r²SCAN+rVV10 gives VAs [I41md] a rigidity modulus of 90 GPa and a Young's modulus of 212 GPa.

r²SCAN+rVV10 predicts that MoTeS [Pnnm] has a rigidity modulus of 31 GPa and a Young's modulus of 77 GPa.

r²SCAN+U+rVV10 gives TiO(NO3)2 [Fdd2] a rigidity modulus of 27 GPa and a Young's modulus of 68 GPa.

r²SCAN gives TiSi2N4 [R-3m] a rigidity modulus of 80 GPa and a Young's modulus of 189 GPa.

r²SCAN+rVV10 gives FeIn15P16 [I-43m] a rigidity modulus of 33 GPa and a Young's modulus of 85 GPa.

GGA-PBEsol predicts that Na3Ga3TeO14As2 [P321] has a rigidity modulus of 30 GPa and a Young's modulus of 77 GPa.

r²SCAN+rVV10 gives Mg2Sb4SiI8 [P3m1] a rigidity modulus of 9 GPa and a Young's modulus of 23 GPa.

r²SCAN gives Cr3AsN [I4/mcm] a rigidity modulus of 97 GPa and a Young's modulus of 241 GPa.

r²SCAN+rVV10 predicts that CuThKPo3 [Cmcm] has a rigidity modulus of 11 GPa and a Young's modulus of 29 GPa.

r²SCAN+rVV10 predicts that GeSe2O6 [Pa-3] has a rigidity modulus of 46 GPa and a Young's modulus of 112 GPa.

r²SCAN predicts that Co20Mn18ZrTh [I4/m] has a rigidity modulus of 106 GPa and a Young's modulus of 268 GPa.

r²SCAN gives Y2CaSb2Te [Immm] a rigidity modulus of 35 GPa and a Young's modulus of 86 GPa.

r²SCAN+rVV10 gives GaCdLiS3 [Pnnm] a rigidity modulus of 16 GPa and a Young's modulus of 42 GPa.

r²SCAN predicts that ordered Sc0.5Al0.5N [P63mc] has a rigidity modulus of 100 GPa and a Young's modulus of 255 GPa.

r²SCAN predicts that ZnPt2 [P2/m] has a rigidity modulus of 70 GPa and a Young's modulus of 191 GPa.

r²SCAN gives In2K4O5 [P21/c] a rigidity modulus of 18 GPa and a Young's modulus of 47 GPa.